Within r2SCAN, Mg2Ge3O8 (P63mc) is found to have a D$_{calc}$ of 4.91 g/cm³, a ΔE vs. competing phases of 47 meV atom⁻¹ and an atomisation energy per atom of 5.06 eV per atom. LaMg4O(BO3)3 (Cm) was studied in r2SCAN, where its D$_{calc}$ equals 3.73 g/cm³, its ΔE vs. competing phases equals 78 meV atom⁻¹ and its atomisation energy per atom equals 6.15 eV per atom. Zr$_{4}$BN$_{2}$ (No. 63) was studied in r2SCAN, where its D$_{calc}$ equals 6.72 g/cm³, its ΔE vs. competing phases equals 56 meV atom⁻¹, its atomisation energy per atom equals 6.84 eV per atom and its electronic DOS g(E$_{F}$) equals 0.31 per eV per atom. Rb3Ga2As2 (Immm) was studied in LDA, where its D$_{calc}$ equals 4.31 g/cm³, its ΔE vs. competing phases equals 2 meV atom⁻¹ and its electronic DOS g(E$_{F}$) equals 0.33 per eV per atom. As8S3 (R-3m) was studied in r²SCAN+rVV10, where its D$_{calc}$ equals 4.80 g/cm³, its ΔE vs. competing phases equals 59 meV atom⁻¹, its atomisation energy per atom equals 3.10 eV per atom and its electronic DOS g(E$_{F}$) equals 0.10 per eV per atom. Within r2SCAN, LaIrGeO (P4/nmm) is found to have a D$_{calc}$ of 9.43 g/cm³, a ΔE vs. competing phases of -49 meV atom⁻¹, an atomisation energy per atom of 6.44 eV per atom and an electronic DOS g(E$_{F}$) of 0.18 per eV per atom. Within r2SCAN, the chromium titanium nitride Cr$_{3}$TiN$_{4}$ (No. 221) is found to have a D$_{calc}$ of 5.95 g/cm³, a ΔE vs. competing phases of 30 meV atom⁻¹ and an electronic DOS g(E$_{F}$) of 0.22 per eV per atom. Cd$_{5}$SeS$_{4}$ (No. 160) was studied in r2SCAN, where its D$_{calc}$ equals 4.91 g/cm³, its ΔE vs. competing phases equals 7 meV atom⁻¹ and its atomisation energy per atom equals 2.76 eV per atom. Within r²SCAN+U, the strontium tantalum vanadium oxide Sr$_{2}$TaVO$_{6}$ (No. 87) is found to have a D$_{calc}$ of 6.71 g/cm³ and a ΔE vs. competing phases of -46 meV atom⁻¹. Within r2SCAN, Cu$_{2}$CdGeTe$_{2}$S$_{2}$ (No. 5) is found to have a D$_{calc}$ of 5.48 g/cm³, a ΔE vs. competing phases of 41 meV atom⁻¹ and an atomisation energy per atom of 3.24 eV per atom. stillwellite-type BaBPO$_{5}$ was studied in r2SCAN, where its D$_{calc}$ equals 4.19 g/cm³, its ΔE vs. competing phases equals -21 meV atom⁻¹ and its atomisation energy per atom equals 6.11 eV per atom. BaGaGe2As3 (Pnma) was studied in r²SCAN+rVV10, where its D$_{calc}$ equals 5.64 g/cm³, its ΔE vs. competing phases equals 30 meV atom⁻¹ and its atomisation energy per atom equals 3.77 eV per atom.